Calculated properties

r2SCAN gives Ta5Si3N (P63/mcm) a bulk modulus of 241 GPa. r2SCAN gives the palladium sulfide Pd6S (P-31c) a bulk modulus of 154 GPa. r2SCAN predicts that the scandium aluminum oxide Sc9Al3O2 (P-3m1) has a bulk modulus of 91 GPa. r2SCAN+rVV10 gives Sc2AgTl intermetallic (Fm-3m) a bulk modulus of 86 GPa. r2SCAN gives Tm2CoIn8 intermetallic (P4/mmm) a bulk modulus of 68 GPa. r2SCAN+U gives TiV2O6 (Cm) a bulk modulus of 151 GPa. PBEsol predicts that ScZr2In (I4/mmm) has a bulk modulus of 91 GPa. r2SCAN predicts that the calcium nickel antimonide CaNi4Sb2 (I4/mcm) has a bulk modulus of 125 GPa. r2SCAN+rVV10 gives the nickel tin antimonide Ni6Sn2Sb (I4mm) a bulk modulus of 133 GPa. r2SCAN predicts that ZnInAsS (R3m) has a bulk modulus of 62 GPa. r2SCAN+U predicts that the potassium manganese fluoride K3Mn2F7 (I4/mmm) has a bulk modulus of 55 GPa. r2SCAN gives MnGaAl2 intermetallic (I4/mmm) a bulk modulus of 86 GPa. r2SCAN gives CeO (Fm-3m) a bulk modulus of 123 GPa. r2SCAN+rVV10 gives ZnHPO4·H2O (P-1) a bulk modulus of 29 GPa. r2SCAN gives ordered YMg1.5Zn1.5 (R3m) a bulk modulus of 58 GPa. r2SCAN+rVV10 predicts that the barium magnesium molybdenum oxide Ba2MgMoO6 (Fm-3m) has a bulk modulus of 139 GPa. r2SCAN gives the scandium indium sulfide ScIn3S6 (R3) a bulk modulus of 84 GPa. r2SCAN gives the zirconium copper tin hydride Zr3Cu3Sn3H2 (P-62m) a bulk modulus of 122 GPa. r2SCAN predicts that the lanthanum oxide La2O (P4/mmm) has a bulk modulus of 74 GPa. r2SCAN+rVV10 predicts that BaSrZn intermetallic (P4/nmm) has a bulk modulus of 18 GPa. r2SCAN predicts that Th2Au3Al4Si2 (Cmmm) has a bulk modulus of 126 GPa. r2SCAN+rVV10 predicts that calcium thiogallate (Cccm) has a bulk modulus of 47 GPa. r2SCAN gives BaNi2Ge (Pmmn) a bulk modulus of 66 GPa. r2SCAN predicts that the manganese scandium oxide Mn2Sc2O7 (Fd-3m) has a bulk modulus of 230 GPa.